First-principles data

compound; symmetry; system; theory; remark; result
C6H5IN2; P-1, No. 2; at 4 gigapascals; r2SCAN+D3(BJ); doubtful; directionally averaged hole effective mass (harmonic mean) 3.598 m₀
strontium zirconium oxide; Cmcm, No. 63; sheared by +5.4% between the [100] and [001] axes; DFT-PBEsol; doubtful; directionally averaged hole effective mass (harmonic mean) 1.916 m₀
ordered Ge0.125Si0.875; Cm, No. 8; biaxial ε∥ = +1.6%, (010) plane; DFT (LDA); -; directionally averaged hole effective mass (harmonic mean) 0.194 m₀
PbTiAs2O8; C2/m, No. 12; biaxial ε∥ = +4.5%, (010) plane; DFT-HSE06; doubtful; directionally averaged hole effective mass (harmonic mean) 2.165 m₀
PbCd3S4; Pm; +2.25% biaxial strain in the (001) plane; LAK; -; "directionally averaged hole effective mass (harmonic mean) 0.905 m₀; elastic strain energy 5.290 meV atom⁻¹; mean in-plane stress σ∥ (positive = tensile) 1.313 GPa"
BaYLiTe3; Cmcm, No. 63; -; DFT-PBEsol; -; "directionally averaged hole effective mass (harmonic mean) 0.358 m₀; polycrystalline shear modulus in the Voigt-Reuss-Hill approximation 19.69 GPa; E_VRH 50.10 GPa; Voigt-Reuss-Hill Poisson ratio ν_VRH 0.272; polycrystalline P-wave velocity 3.380 km s⁻¹"
Al3GaO4; C2; +2% biaxial strain in the (001) plane; DFT (LDA); -; directionally averaged hole effective mass (harmonic mean) 1.290 m₀
MgAl2SnO6; P-3m1, No. 164; -; r2SCAN+D3(BJ); -; "directionally averaged hole effective mass (harmonic mean) 1.320 m₀; median ħω of optical transitions 10.77 eV"
CH3F; P2_1/c, No. 14; -; HSE06+D3(BJ); doubtful; directionally averaged hole effective mass (harmonic mean) 2.744 m₀
MgGa2Se2S2; C2, No. 5; -; WC; doubtful; directionally averaged hole effective mass (harmonic mean) 0.844 m₀
SiCl2F3I; Cmce, No. 64; at 2 gigapascals; r2SCAN+D3(BJ); -; directionally averaged hole effective mass (harmonic mean) 1.142 m₀
diarsenic trisulfide; Pnma, No. 62; in the unit cell of As2Se3; r2SCAN+D3(BJ); -; directionally averaged hole effective mass (harmonic mean) 1.622 m₀
Au2HPSe4; P1; -; DFT-r2SCAN; -; directionally averaged hole effective mass (harmonic mean) 1.158 m₀
HgAl4As4Se; R3m, No. 160; -; BLYP; -; directionally averaged hole effective mass (harmonic mean) 0.298 m₀
Y5AgSe8; I-4; -; mBJ; doubtful; directionally averaged hole effective mass (harmonic mean) 1.488 m₀
K3BP2; C2/c, No. 15; -; WC; -; directionally averaged hole effective mass (harmonic mean) 1.140 m₀
Cs2ScI5; P4/mmm, No. 123; -; optB86b-vdW; doubtful; directionally averaged hole effective mass (harmonic mean) 0.955 m₀
Cd2Sn2SiO8; C2/m, No. 12; -; PBEsol+D3(BJ); doubtful; directionally averaged hole effective mass (harmonic mean) 1.415 m₀
Ba2Ag2Bi2Se3S3; Pm; -; DFT-r2SCAN; doubtful; directionally averaged hole effective mass (harmonic mean) 1.455 m₀
C9H6AuClN3PS3; P-1, No. 2; at 6 gigapascals; M11-L; -; directionally averaged hole effective mass (harmonic mean) 1.503 m₀
Cs2NaLi2Br5; P1; P1 order; TASK; -; directionally averaged hole effective mass (harmonic mean) 1.948 m₀
NaLiGeTeO6; R3, No. 146; biaxial ε∥ = -2%, (0001) plane; DFT-HSE06; doubtful; directionally averaged hole effective mass (harmonic mean) 5.047 m₀
Bi12HfO20; I23, No. 197; biaxial ε∥ = +3.6%, (001) plane; DFT-r2SCAN; -; "directionally averaged hole effective mass (harmonic mean) 1.397 m₀; elastic strain energy 15.52 meV atom⁻¹; mean in-plane stress σ∥ (positive = tensile) 4.083 GPa"
Na2InBS4; I-4, No. 82; -; DFT-r2SCAN; -; directionally averaged hole effective mass (harmonic mean) 0.627 m₀
CsTlCu2Br4; I222, No. 23; -; SOGGA; -; directionally averaged hole effective mass (harmonic mean) 2.324 m₀
Ga2Te5; I4/m; +3% uniaxial strain along [100], other dimensions held; MS-PBEl; doubtful; directionally averaged hole effective mass (harmonic mean) 0.419 m₀
Al2TeO6; P-31m, No. 162; -; DFT-r2SCAN; -; directionally averaged hole effective mass (harmonic mean) 0.978 m₀
Sr2Nb2O7; Cmc21; -; DFT-r2SCAN; doubtful; directionally averaged hole effective mass (harmonic mean) 1.984 m₀
lead hafnate; Ima2, No. 46; sheared by +1.5% between the [001] and [010] axes; DFT-r2SCAN; -; "directionally averaged hole effective mass (harmonic mean) 1.337 m₀; elastic strain energy 0.490 meV atom⁻¹; shear component of the stress tensor 0.691 GPa"
monoclinic ZrO2; P21/c; +4.5% shear strain between [100] and [010]; mBJ; doubtful; directionally averaged hole effective mass (harmonic mean) 2.721 m₀
Cs2Rb2TeSe; P2_1/m, No. 11; -; DFT-PBEsol; doubtful: it relaxed to a cell whose proportions differ from the given one's by over 8%; "directionally averaged hole effective mass (harmonic mean) 2.779 m₀; relative energy vs. Imma ordering -0.308 meV atom⁻¹"
C6H8Cl4Hg2N2; P-1; -; r2SCAN+D4; -; directionally averaged hole effective mass (harmonic mean) 1.371 m₀